DFT results

When MgCdSn2P4 in I-4 is calculated with r²SCAN and r²SCAN+rVV10 (remark: signs depend on the cell's orientation), the Pockels tensor component r63 is -3.25 pm/V, the Pockels tensor component r41 is -3.19 pm/V, the Pockels tensor component r13 is -0.06 pm/V and the Pockels tensor component r51 is -0.04 pm/V. When Nb2Co2AlSb in I-42d is calculated with r2SCAN, the refractive index n⊥ for polarisation normal to c is 4.708 and the refractive index for polarisation parallel to the c-axis is 4.715.